Simulation summary

ordered AlAs₀.₄Sb₀.₆ in Cm, Si on the Sb site (Si_Sb) (site 2 of 2), 1 out of 9 / optB88-vdW / calculated largest energy gap near the Fermi level 0.846 eV / calculated E_LUMO − E_HOMO 0.000 eV
Fr3TeSe in P3, I substituting for Se, 1 in 6 / HSE06 (remark: doubtful) / calculated largest energy gap near the Fermi level 1.813 eV